Calculated properties

exchange reaction InH2F(g) + SiH4(g) → InH3(g) + SiH3F(g) by transition-state theory with Eckart tunneling on CCSD(T)//ωB97X-D3(BJ) (remark: not checked against measurements; overstated, as the saddle lies below the reactants; its basis overbinds saddles with such heavy atoms, so the barrier is probably too low) => common logarithm of the high-pressure limiting rate coefficient in cm³ molecule⁻¹ s⁻¹ at 100 °C -13.8, common logarithm of the high-pressure limiting rate coefficient in cm³ molecule⁻¹ s⁻¹ at 200 °C -13.6, common logarithm of the high-pressure limiting rate coefficient in cm³ molecule⁻¹ s⁻¹ at 300 °C -13.4, common logarithm of the high-pressure limiting rate coefficient in cm³ molecule⁻¹ s⁻¹ at 400 °C -13.2
gas-phase reaction Al(CH3)3 + HOSiH2OSiH2OH → Al(OSiH2OSiH2OH)(CH3)2 + CH4, path: direct proton transfer from the second OH; second reactant: a molecular model of a pair of neighbouring silanols; surface modeled: silica by transition-state theory with Eckart tunneling on CCSD(T)//ωB97X-D3(BJ) (remark: not checked against measurements; overstated, as the saddle lies below the reactants) => common logarithm of the high-pressure limiting rate coefficient in cm³ molecule⁻¹ s⁻¹ at 100 °C -12.4, common logarithm of the high-pressure limiting rate coefficient in cm³ molecule⁻¹ s⁻¹ at 200 °C -13.1, common logarithm of the high-pressure limiting rate coefficient in cm³ molecule⁻¹ s⁻¹ at 300 °C -13.5, common logarithm of the high-pressure limiting rate coefficient in cm³ molecule⁻¹ s⁻¹ at 400 °C -13.7
gas-phase reaction Pt(CH3)2(CO)2 + HI → Pt(CH3)I(CO)2 + CH4 by transition-state theory with Eckart tunneling on PW6B95-D3(BJ)//ωB97X-D3(BJ) (remark: the same calculation in ωB97M-V missed its lab check on rates) => common logarithm of the high-pressure limiting rate coefficient in cm³ molecule⁻¹ s⁻¹ at 100 °C -21.8, common logarithm of the high-pressure limiting rate coefficient in cm³ molecule⁻¹ s⁻¹ at 200 °C -20.1, common logarithm of the high-pressure limiting rate coefficient in cm³ molecule⁻¹ s⁻¹ at 300 °C -18.9, common logarithm of the high-pressure limiting rate coefficient in cm³ molecule⁻¹ s⁻¹ at 400 °C -18.1
gas-phase reaction RuHCl3 + H2 → RuH2Cl2 + HCl by transition-state theory with Eckart tunneling on CCSD(T)//ωB97X-D3(BJ) (remark: the same calculation in ωB97M-V missed its lab check on rates; a ground state's spin is unsure; needs a change of spin, so may be far slower; a path in another spin may be far faster; its basis overbinds saddles with such heavy atoms, so the barrier is probably too low) => common logarithm of the limiting high-pressure second-order rate constant in cm³/(molecule·s) at 100 °C via the singlet pathway -19.7, common logarithm of the limiting high-pressure second-order rate constant in cm³/(molecule·s) at 200 °C via the singlet pathway -17.9, common logarithm of the limiting high-pressure second-order rate constant in cm³/(molecule·s) at 300 °C via the singlet pathway -16.7, common logarithm of the limiting high-pressure second-order rate constant in cm³/(molecule·s) at 400 °C via the singlet pathway -15.8
gas-phase insertion pathway from NbF5 + GeH2 to Nb(GeH2F)F4 by transition-state theory with Eckart tunneling on PBE0-D3(BJ)//ωB97X-D3(BJ) (remark: the same calculation in ωB97M-V missed its lab check on rates; in ωB97M-V at 300 °C it's limited by collisions, so only an upper bound; overstated, as the saddle lies below the reactants; may be far slower at low pressure) => common logarithm of the high-pressure limiting rate coefficient in cm³ molecule⁻¹ s⁻¹ at 100 °C -9.5, common logarithm of the high-pressure limiting rate coefficient in cm³ molecule⁻¹ s⁻¹ at 200 °C -9.5, common logarithm of the high-pressure limiting rate coefficient in cm³ molecule⁻¹ s⁻¹ at 300 °C -9.4, common logarithm of the high-pressure limiting rate coefficient in cm³ molecule⁻¹ s⁻¹ at 400 °C -9.4
gas-phase reaction NbCl5 + CH3SH → Nb(CH3S)Cl4 + HCl by transition-state theory with Eckart tunneling on ωB97M-V//ωB97X-D3(BJ) (remark: this method missed its lab check on rates) => common logarithm of the high-pressure limiting rate coefficient in cm³ molecule⁻¹ s⁻¹ at 100 °C -17.5, common logarithm of the high-pressure limiting rate coefficient in cm³ molecule⁻¹ s⁻¹ at 200 °C -16.8, common logarithm of the high-pressure limiting rate coefficient in cm³ molecule⁻¹ s⁻¹ at 300 °C -16.3, common logarithm of the high-pressure limiting rate coefficient in cm³ molecule⁻¹ s⁻¹ at 400 °C -15.9
gas-phase ligand exchange Ti(N(CH3)2)3Cp + AlH3 → TiH(N(CH3)2)3 + AlH2Cp by transition-state theory with Eckart tunneling on r²SCAN-D4//ωB97X-D3(BJ) (remark: not checked against measurements) => common logarithm of the high-pressure limiting rate coefficient in cm³ molecule⁻¹ s⁻¹ at 100 °C -15.4, common logarithm of the high-pressure limiting rate coefficient in cm³ molecule⁻¹ s⁻¹ at 200 °C -14.5, common logarithm of the high-pressure limiting rate coefficient in cm³ molecule⁻¹ s⁻¹ at 300 °C -14.4, common logarithm of the high-pressure limiting rate coefficient in cm³ molecule⁻¹ s⁻¹ at 400 °C -14.4
the gas-phase ligand exchange SnH(CH3)3 + SiH4 → SnH2(CH3)2 + SiH3CH3 by transition-state theory with Eckart tunneling on PBE0-D3(BJ)//ωB97X-D3(BJ) (remark: not checked against measurements) => common logarithm of the high-pressure limiting rate coefficient in cm³ molecule⁻¹ s⁻¹ at 100 °C -47.7, common logarithm of the high-pressure limiting rate coefficient in cm³ molecule⁻¹ s⁻¹ at 200 °C -40.4, common logarithm of the high-pressure limiting rate coefficient in cm³ molecule⁻¹ s⁻¹ at 300 °C -35.6, common logarithm of the high-pressure limiting rate coefficient in cm³ molecule⁻¹ s⁻¹ at 400 °C -32.2
the gas-phase ligand exchange PtCl2(CO)2 + Al(C2H5)3 → Pt(C2H5)Cl(CO)2 + Al(C2H5)2Cl by transition-state theory with Eckart tunneling on ωB97M-V//ωB97X-D3(BJ) (remark: not checked against measurements; overstated, as the saddle lies below the reactants) => common logarithm of the high-pressure limiting rate coefficient in cm³ molecule⁻¹ s⁻¹ at 100 °C -15.7, common logarithm of the high-pressure limiting rate coefficient in cm³ molecule⁻¹ s⁻¹ at 200 °C -15.8, common logarithm of the high-pressure limiting rate coefficient in cm³ molecule⁻¹ s⁻¹ at 300 °C -15.9, common logarithm of the high-pressure limiting rate coefficient in cm³ molecule⁻¹ s⁻¹ at 400 °C -15.9
gas-phase reaction Ru(NH2)Cl3 + NH3 → Ru(NH2)2Cl2 + HCl by transition-state theory with Eckart tunneling on ωB97M-V//ωB97X-D3(BJ) (remark: this method missed its lab check on rates; the pair may be trapped as a complex) => common logarithm of the high-pressure limiting rate coefficient in cm³ molecule⁻¹ s⁻¹ at 100 °C -15.0, common logarithm of the high-pressure limiting rate coefficient in cm³ molecule⁻¹ s⁻¹ at 200 °C -14.7, common logarithm of the high-pressure limiting rate coefficient in cm³ molecule⁻¹ s⁻¹ at 300 °C -14.5, common logarithm of the high-pressure limiting rate coefficient in cm³ molecule⁻¹ s⁻¹ at 400 °C -14.3
gas-phase reaction Si(OCH3)2(OH)2 + H2O → Si(OCH3)(OH)3 + CH3OH by transition-state theory with Eckart tunneling on PBE0-D3(BJ)//ωB97X-D3(BJ) (remark: the same calculation in ωB97M-V missed its lab check on rates) => common logarithm of the high-pressure limiting rate coefficient in cm³ molecule⁻¹ s⁻¹ at 100 °C -25.5, common logarithm of the high-pressure limiting rate coefficient in cm³ molecule⁻¹ s⁻¹ at 200 °C -23.3, common logarithm of the high-pressure limiting rate coefficient in cm³ molecule⁻¹ s⁻¹ at 300 °C -21.8, common logarithm of the high-pressure limiting rate coefficient in cm³ molecule⁻¹ s⁻¹ at 400 °C -20.7
Hf(N(CH3)2)4 + SiH(CH3)3 → HfH(N(CH3)2)3 + Si(CH3)3(N(CH3)2) (gas phase) by transition-state theory with Eckart tunneling on PW6B95-D3(BJ)//ωB97X-D3(BJ) (remark: not checked against measurements) => common logarithm of the high-pressure limiting rate coefficient in cm³ molecule⁻¹ s⁻¹ at 100 °C -22.5, common logarithm of the high-pressure limiting rate coefficient in cm³ molecule⁻¹ s⁻¹ at 200 °C -21.3, common logarithm of the high-pressure limiting rate coefficient in cm³ molecule⁻¹ s⁻¹ at 300 °C -20.5, common logarithm of the high-pressure limiting rate coefficient in cm³ molecule⁻¹ s⁻¹ at 400 °C -19.9